Computed values

When NbVAu2 intermetallic (space group No. 123) ((110)-plane biaxial strain: +1.5%) is calculated with optPBE-vdW, the lowest optical phonon at the zone centre (negative if imaginary) is 66.30 cm⁻¹.
When ordered Sn0.875Si0.125 (space group No. 160) ((11-20)-plane biaxial strain: +1.5%) is calculated with optB88-vdW, the density of states within about 0.2 eV of the Fermi level is 0.093 states/eV per atom.
When ordered HgSe0.8Te0.2 (space group No. 160) (uniaxial [0001] strain of -2.4%) is calculated with DFT-LDA, the volume is 29 Å³ per atom.
We ran HSE on NaS3 (space group Imm2) and found that its density of states within about 0.2 eV of the Fermi level is 0.130 states/eV per atom.
We ran HISS on Mg4IrRhGe2 (space group P-6m2) and found that its density of states within about 0.2 eV of the Fermi level is 0.226 states/eV per atom.
When ordered LaTa1.5Nb0.5Ru3 (space group No. 107) is calculated with GGA-PBEsol, the transverse speed of sound in a polycrystal is 2.278 km/s and the elastic Debye temperature is 292.4 K.
When Al2PSb (space group R3m) is calculated with r²SCAN, the lowest optical phonon at the zone centre (negative if imaginary) is 80.67 cm⁻¹, the mean lattice thermal conductivity at 300 K is 38.42 W/(m K), the lattice thermal conductivity across the c axis at 300 K is 42.39 W/(m K), the lattice thermal conductivity along the c axis at 300 K is 30.49 W/(m K) and the mean lattice thermal conductivity at 300 K with a single isotope of each element is 39.43 W/(m K).
We ran r²SCAN on Al2SSe2 (space group No. 9) and found that its calculated band gap is 3.2 eV.